First-principles data

## orthorhombic nickel platinum silicide NiPtSi(112) (No. 62), NSP calculation
r²SCAN results
WF: 5.09 eV

## tetragonal lanthanum tungsten boride LaW<sub>4</sub>B<sub>4</sub>(130) (No. 86)
r²SCAN results
surface formation energy: 2.22 J m-2

## inverse spinel NiAl<sub>2</sub>O<sub>4</sub>(001) (No. 74)
r²SCAN results
ionization potential: 8.17 eV

## tetragonal Ba<sub>2</sub>Ac<sub>2</sub>FeCrTi<sub>2</sub>O<sub>12</sub> (No. 122)
r²SCAN results
density: 7.42 g/cm3
decomposition energy (negative if stable): 9 meV atom⁻¹
cohesive energy E<sub>c</sub>: 6.33 eV atom⁻¹

## triclinic KCu<sub>2</sub>ScAl<sub>2</sub>Si<sub>2</sub>O<sub>12</sub> (No. 2)
r2SCAN+U results
bulk modulus B: 58 GPa

## triclinic magnesium tantalum oxide Mg<sub>5</sub>Ta<sub>4</sub>O<sub>15</sub> (No. 1)
GGA-PBEsol results
formation energy per atom: -2.86 eV atom⁻¹

## cubic cadmium telluride CdTe<sub>2</sub> (No. 205)
the study of doping limits (r2SCAN+rVV10, against HSE06's band edges) results
p-type Fermi level limit above E<sub>v</sub>: -0.33 eV

## PbGe24Si11O72 (P1)
r²SCAN results
decomposition energy (negative if stable): 87 meV atom⁻¹

## monoclinic Te<sub>4</sub>S<sub>2</sub>O<sub>13</sub> (No. 6)
r2SCAN+D4 results
bulk modulus B: 31 GPa

## HgZn2Si8P2 (P-3m1)
r2SCAN+rVV10 results
average volume per atom: 21.1 Å^3/atom

## Ta8SbSe (Pmm2)
a learned potential, on slabs that it relaxed and DFT didn't results
mean surface energy γ of the equilibrium morphology (slabs relaxed by ML force field, not by DFT): 1.51 J m-2
surface area share of the dominant form in the equilibrium morphology (slabs relaxed by ML potential, not DFT): 51 %
Wulff shape flatness (MLIP-relaxed slabs, no DFT relaxation): 2.28
equilibrium morphology elongation (slabs optimised with an ML potential, not with DFT): 1.04
sphericity of the equilibrium crystal shape from slabs relaxed with a machine-learning potential rather than DFT: 0.82

## Nb15TcC16 (Im-3m)
r²SCAN results
modulus of elasticity in tension: 511 GPa